With LC-ωPBE, we obtain for wolframite indium tantalate in P2/c a theoretical band-gap energy of 10.6 eV.
With MS0, we obtain for AlGaIn5N7 in R3m (-1% uniaxial strain parallel to [0001]) an electron effective mass m* of 0.11 mₑ.
Calculations on Ti4WNbSi2C8 in Pm with r2SCAN+rVV10 yield a density of states within about 0.4 eV of the Fermi energy of 0.295 states/eV per atom.
Calculations on Ni3CoZr2Ge3 in Amm2 (ε_biax = +2% in the (001) plane) with DFT-r2SCAN yield a length of lattice vector a of 4.007 Å, a b of 10.19 Å, a lattice parameter c of 6.401 Å, a mass density of 8.074 g/cc, an average nearest-neighbor distance of 2.493 Å and a shortest Ni–neighbor distance in the first coordination shell of 2.384 Å.
Calculations on ordered Mg0.2Hg0.8S in P3m1 (ordered P3m1 structure with 10% unlike-atom pairs) with SevenNet-0+D3(BJ) (machine-learned potential) yield a V/N of 25 Å^3/atom.
Calculations on Pd5CoFe in R3m with EAM (force field) yield a lowest Γ-point phonon frequency excluding acoustic modes (imaginary reported as negative) of 43.01 cm-1.
With DFT (LDA), we obtain for C22H24S2 in P-1 (remark: doubtful) a mh* (harmonic average over directions) of 4.363 mₑ.
Calculations on SnInNb4C2 in P-6m2 with DFT-PBEsol yield a density of states within about 0.2 eV of the Fermi energy of 0.481 states/eV per atom, a GH of 93.81 GPa, a VRH-averaged elastic modulus E of 238.2 GPa, an elastic constant C11 of 285.2 GPa, an elastic constant C12 of 97.64 GPa and an elastic constant C13 of 128.2 GPa.